Cd3IrO6 (P21/c) was studied in DFT-HSE06, where its calculated electronic band gap equals 1.44 eV.

NiTi2B3 (Pmmm, orthorhombic) was studied in DFT-r2SCAN, where its calculated electronic band gap equals 0.00 eV.